* ordered Hf0.5Zr0.5O2 in Pc, #7, Sr at the Hf position, polar orthorhombic phase, Hf and Zr in alternate (001) planes, charge -1, spin 1/2, about C1 symmetry, nucleus: O with 2 Hf at 2.04 to 2.14 Å and 1 Zr at 2.16 Å, 4.56 Å from the atom with the most spin: PBEsol on HSE06 geometries (remark: this charge is never the stable one) ¹⁷O hyperfine coupling (Axx + Ayy + Azz)/3 -2.13 MHz, axial component of the ¹⁷O hyperfine tensor, (A∥ − A_iso)/2 -5.29 MHz, ¹⁷O CQ 1.11 MHz, Voronoi atomic spin population ρ 0.033 electrons
* the gas-phase protolysis SiHCl(OCH3)2 + CH3OH → SiH(OCH3)3 + HCl: PBE0-D3(BJ)//ωB97X-D3(BJ) enthalpy of reaction at 298 K -2.9 kJ mol⁻¹
* clean rhenium (0001) surface, ordered monolayer of the phosphonic acid C12H27O3P (R-PO(OH)2 → RPO3H* + ½ H2, R = dodecyl), Γ = 3.81 molecules nm⁻², 1/cell: optB88-vdW on rev-vdW-DF2 geometries (remark: not checked against measurements; noisy by about 0.05 eV) bare-surface work function Φ0 5.26 eV
* the reaction Al(CH3)3* + MoF6* → Al(CH3)3F* + MoF5* on Mo(111): harmonic transition-state theory on r2SCAN+rVV10//rev-vdW-DF2 (remark: the same calculation in rev-vdW-DF2 missed its lab check on barriers; the path may rise further; a lower minimum lies just before the saddle; only an estimate, as no saddle converged; further bonds break past the saddle) log₁₀(k1/s⁻¹), forward step, per site with θ = 1 for each adsorbed reactant, T = 200 °C 9.4, log₁₀(k1/s⁻¹), forward step, per site with θ = 1 for each adsorbed reactant, T = 300 °C 9.6, log₁₀(k1/s⁻¹), forward step, per site with θ = 1 for each adsorbed reactant, T = 400 °C 9.8